| Formula | Space group | System | Functional | Remark | Highest optical phonon frequency at Γ [cm⁻¹] |
|---|---|---|---|---|---|
| rhombohedral Pb4SnTe5 | R-3m, No. 166 | -2% biaxial strain in the (0001) plane | r2SCAN | without LO-TO splitting | 132 |
| Ruddlesden-Popper Sr3Fe2O6 | - | - | PBEsol | not the ground state; without LO-TO splitting | 560 |
| tetragonal SrIrPdGa2 | I-4m2, No. 119 | - | PET-OMAD-S (machine-learned potential) | without LO-TO splitting | 232 |
| tetragonal Ti2Rh | I4/mmm, No. 139 | +0.5% biaxial strain in the (100) plane | HSE06 | without LO-TO splitting | 367 |
| rhombohedral Sc2PbHfO6 | R3, No. 146 | on the lattice of Sc2PbTiO6 | HSE06 | without LO-TO splitting | 724 |
| tetragonal TiPtPd2 | P4/mmm, No. 123 | on the lattice of HfPtPd2 | LDA | without LO-TO splitting | 187 |
| cubic BaSiO3 | Pm-3m, No. 221 | on the lattice of SrSiO3 | PBEsol | without LO-TO splitting | 613 |
| cubic Sr4Cd | Pm-3m, No. 221 | - | PET-OMat-S (machine-learned potential) | without LO-TO splitting | 143 |